rev-vdW-DF2 predicts that CH<sub>3</sub>OH on C<sub>2</sub>H<sub>5</sub>-precovered Ru(0001) (5.9 C<sub>2</sub>H<sub>5</sub>/nm²) (simulation cell of 1.02 nm² in the surface plane) has a net atoms-in-molecules (AIM) charge of the adsorbate of -0.02 e, an adsorbate-induced work function change of 0.00 eV and a highest adsorbate normal-mode frequency (harmonic approximation) of 3598 1/cm.